First-principles data

formula & space group & case & functional & remark & result \\
\hline
CHCNH2* on Al/Cu-terminated η2-CuAl(001), Miller indices in the b < c < a setting & - & - & r²SCAN+rVV10//rev-vdW-DF2 & the same calculation in rev-vdW-DF2 missed its lab check on binding energies & harmonic free energy of adsorption at 10 Pa (200 °C) -1.26 eV; harmonic free energy of adsorption at 10 Pa (300 °C) -0.98 eV; harmonic free energy of adsorption at 10 Pa (400 °C) -0.70 eV \\
β-Si3N4(0001) with 6.0 NH2 and 6.0 NH per nm² & - & band of the symmetric C-H stretch of CH3 bonded to O (2 modes per cell) at the reacting site after the step N-H* + SiPh(OMe)3 → N-SiPh(OMe)2* + MeOH, 1.5 nm² cell & rev-vdW-DF2 & such values missed their lab check in r2SCAN+rVV10; the product may have lower forms & harmonic wavenumber (intensity-weighted mean) 2903 cm-1 \\
wurtzite-structure AlN containing 8.33 at.% strontium and 8.33 at.% hafnium relative to total cations & - & zero stress, single Al40Sr4Hf4N48 SQS, lowest-energy unconstrained switching path found, 48 f.u. reversed & r²SCAN+rVV10 & not checked against measurements & switching barrier 75.4 meV per formula unit \\
the aqueous cleavage of the Si-Si bond of Si(SiH3)F2-SiH3 (a cluster model of silicon) by HF2⁻ & - & no further explicit waters, etchant at 1 mol/L, associative path & ωB97M-V/SMD//B3LYP-D4 & this method missed its lab check; with so few waters the barrier may be far off & gas-phase electronic part of the Gibbs energy barrier at 25 °C 57.8 kJ/mol; continuum solvation part of the Gibbs energy barrier at 25 °C 5.4 kJ/mol; zero-point part of the Gibbs energy barrier at 25 °C -3.9 kJ/mol; thermal enthalpy part of the Gibbs energy barrier at 25 °C -1.1 kJ/mol; entropic (-TΔS) part of the Gibbs energy barrier at 25 °C 2.8 kJ/mol \\
SiH2Cl2(ads) → SiH2Cl(ads) + Cl(ads) on Mo3Si(110) (Si termination, I precoverage 5.9 nm⁻²) & - & supercell area of 1.35 nm² & rev-vdW-DF2 & this method missed its lab check on clean surfaces' barriers; the saddle has no imaginary mode on a rigid slab; the layer rearranges into a higher form than its reference, and a lower one may exist; DFT didn't follow the whole path & reverse activation barrier from the separately adsorbed products 0.59 eV \\
wurtzite aluminum nitride & - & Mo on the Al site (Mo_Al), total spin moment of 4 μB in the -1 charge state and 5 μB in the -2 charge state & HSE06 & such values missed their lab check & relaxation energy (charge -1, from the geometry of charge -2) 0.89 eV; Huang Rhys factor (charge -1, from the geometry of charge -2) 31; effective phonon energy (charge -1, along the -1/-2 configuration coordinate) 23 meV; relaxation energy (charge -2, from the geometry of charge -1) 0.88 eV; Huang Rhys factor (charge -2, from the geometry of charge -1) 29; effective phonon energy (charge -2, along the -1/-2 configuration coordinate) 25 meV \\
periodic bulk crystal of GaF3 & R-3c & etch reaction GaF3(s) + PEt3(g) → GaF3(PEt3)(g) & r²SCAN+rVV10 & - & overall reaction energy per atom removed 0.93 eV \\
VSi2 & P6222 & C trapped at a vacancy of Si, C next to 5 Si and 5 V & PBEsol on rescaled r²SCAN geometries & not checked against measurements & binding energy of interstitial C to the vacancy (positive if they attract, without zero-point energy) 1.94 eV; binding energy of interstitial C to the vacancy (positive if they attract, with zero-point energy from r2SCAN) 2.00 eV \\
[TiO(C3H4O4)(H2O)4]²⁺ = [TiO(C3H3O4)(H2O)3]⁺ + H2O + H⁺ (aqueous) & - & ligand, in any protonation state: malonate & ωB97M-V/SMD//B3LYP-D4 with no outer waters and a literature proton hydration energy & this method missed its lab check; the method's mean absolute error on like measurements is 4.1 log units & pKa at 25 °C -9.2; standard Gibbs energy of reaction at 25 °C -52.6 kJ/mol \\
TaC & Fm-3m & Cd migration by the vacancy mechanism, on Ta's site, paired with a vacancy of Ta & r²SCAN & - & Bader charge of Cd (at the transition state) 0.97 e; magnetic moment of Cd (at the transition state) 0 μB; relaxation volume (at the transition state) 11.0 Å³; shortest Cd-C distance (at the transition state) 2.25 Å \\
Pca2₁ ZrO2 with 12.5% Ga on cation sites, compensated by vacancies on 3.12% of O sites & - & on a (001) polar-phase template at 0% epitaxial strain, in its own energetically favored orientation, one Zr28Ga4O62 quasirandom configuration & PBEsol & not checked against measurements; the polar phase is strongly distorted; the best-oriented polar phase is strongly distorted & energy relative to the polar Pca21 film 0.0 meV per formula unit \\
clean Si(100)-p(2×2) asymmetric-dimer surface after addition of 10.2 Cl/nm² & - & one impact of a neutral 15 eV Ar atom, impinging normally, impact parameters 1.55 Å (Cl, 0.7 Å below the top) and 1.81 Å (Cl, 1.9 Å below the top), slab 0 K, depth below the host's uppermost atom, negative if above & r²SCAN molecular dynamics & the total energy wasn't well conserved; one trajectory, not a mean & kinetic energy of the slab (at 1.3 fs) 0.00 eV; kinetic energy of the slab (at 8.9 fs) 0.00 eV; kinetic energy of the slab (at 16.6 fs) 0.01 eV; kinetic energy of the slab (at 24.6 fs) 0.25 eV; kinetic energy of the slab (at 29.9 fs) 1.01 eV; kinetic energy of the slab (at 33.6 fs) 1.87 eV \\
five-coordinate site of ScF3(100) & - & ligand transfer F* + TiCl4 → Cl* + TiFCl3, which hands Cl to a top Sc atom (originally bonded to 5 F), 1.62 nm² supercell & transition-state theory on ωB97M-V//r²SCAN+rVV10 & r2SCAN+rVV10 missed its lab check on barriers; a higher saddle may lie on the way; a lower path may exist; the products lie above the transition state & log10 of the rate constant of crossing the barrier in s⁻¹ (from the adsorbed state, 150 °C) 4.0; log10 of the rate constant of crossing the barrier in s⁻¹ (from the adsorbed state, 250 °C) 5.9; log10 of the rate constant of crossing the barrier in s⁻¹ (from the adsorbed state, 350 °C) 7.1 \\
gas-phase dissociative electron attachment e⁻ + Hf(OMe)4(NMe3) → Hf(OMe)4⁻ + NMe3 & - & - & PBE0-D3(BJ)//ωB97X-D3(BJ) & not checked against measurements & thermochemical threshold energy at 0 K 1.40 eV \\
α-Al2O3 & R-3c & interstitial Ag, charge 0, spin 1/2, about C3 symmetry, nucleus: O with 4 Al at 1.78 to 2.10 Å, 1.78 Å from the atom with the most spin, mean of 3 alike & DD-PBE0 on HSE06 geometries & this charge is never the stable one & isotropic ¹⁷O hyperfine coupling a -32.6 MHz; axial ¹⁷O hyperfine coupling b (A∥ = a + 2b) -3.30 MHz; quadrupole coupling eQVzz/h of ¹⁷O 2.88 MHz; net spin on the atom (in its Voronoi cell) 0.021 electrons \\
Ga7AlAs8 & F-43m & Ca on Al's site, an ordered alloy & DD-RSH-CAM & spin-orbit coupling matters here, and is left out; may be too deep; this method missed its lab check & transition level above valence band (0/-1) 0.36 eV; transition level below conduction band (0/-1) 1.35 eV \\
Si2Cl6 adsorbed on Si-terminated PtSi(011) (axes b < a < c) precovered with 3.8 PF3 per nm² & - & supercell area of 1.58 nm² & rev-vdW-DF2 & the layer has a lower arrangement that the search missed & longest Cl-Si bond length within the adsorbate 2.06 Å; Si-Si bond length within the adsorbate 2.34 Å \\
aqueous-phase Ge-O bond scission by HF in the SiGe oxide model cluster Ge(OH)3-OSiH3 & - & associative attack at 1 molar etchant, with 4 more water molecules included explicitly & LC-ωPBE-D3(BJ)/SMD//B3LYP-D4 & this method missed its lab check & Gibbs energy of the reactant complex relative to the separated reactants (25 °C) 26.4 kJ/mol; Gibbs energy of the first transition state relative to the separated reactants (Ge-F forms, 25 °C) 44.4 kJ/mol; Gibbs energy of the first intermediate relative to the separated reactants (adduct, 25 °C) 28.6 kJ/mol; Gibbs energy of the second transition state relative to the separated reactants (H transfer, 25 °C) 28.8 kJ/mol; Gibbs energy of the second intermediate relative to the separated reactants (adduct, 25 °C) 30.2 kJ/mol; Gibbs energy of the third transition state relative to the separated reactants (Ge-O breaks, 25 °C) 37.3 kJ/mol \\
Ni_ad on free-standing puckered single-layer SnS & - & - & dielectric-dependent range-separated hybrid r²SCAN & the same atoms are lower as another defect; such values missed their lab check & transition level above valence band (+1/0) 1.33 eV; transition level below conduction band (+1/0) 1.75 eV; transition level relative to the vacuum level (+1/0) -4.34 eV \\
InGaZnO4 (IGZO) & - & PKA on the O sublattice, Ga/Zn-ordered layered cell with b shortest and c longest, coordinated by 2 Ga and 2 Zn, 182-atom cell, 0 K, kick direction [0.54 1 0.46], 52° off the closest bond direction, missing the In atom 4.6 Å downrange by 1.1 Å & r²SCAN molecular dynamics & may be off, as a trajectory didn't conserve energy well & greatest kinetic energy of any other atom (after a recoil of 14.3 eV) 0.8 eV \\
TaCl5 adsorbed on Si-terminated TaSi2(10-12) precovered with 13.8 H per nm² & - & 1.53 nm² cell & rev-vdW-DF2 & this method missed its lab check on clean surfaces; the clean surface was searched harder than the layer; it binds differently on the clean surface & change in adsorption energy from the clean surface (positive if weaker) 0.87 eV \\
Co50Ta50 in amorphous form & - & melt-quench structure, spins initialised parallel & PBEsol & a learned potential made the glass & mean size of an atom's magnetic moment 0.01 μB; largest size of an atom's magnetic moment 0.54 μB \\
BaZrO3 perovskite with 2 Er on Zr sites and 1 oxygen vacancy per 8 f.u. & - & lowest-energy atomic arrangement found, Pmm2 after optimization at zero stress & PBEsol & not checked against measurements & lowest zone-center optical phonon (39-atom cell, no LO-TO splitting) 39 cm-1; highest zone-center optical phonon (39-atom cell, no LO-TO splitting) 773 cm-1 \\
Pca2₁ ZrO2 & - & (011) orientation, +3% biaxial strain, uniform P reversal, +P → tetragonal → -P & LDA & not checked against measurements; the tetragonal structure is distorted & switching barrier 45.7 meV per formula unit; spontaneous polarization (half the charge switched along c) 49.0 μC/cm² \\